{"formula": "amorphous Al2O3 surface with 7.2 OH groups per nm²", "case": "band of the O-H stretch of hydrogen-bonded OH bonded to two Al (the higher in wavenumber of 2 such; one mode per cell), lateral cell size 1.1 nm²", "xc": "rev-vdW-DF2", "remark": "one small patch, and a learned potential made the glass", "mean internuclear distance r of the bonds taking part in the stretch [Å]": 0.989}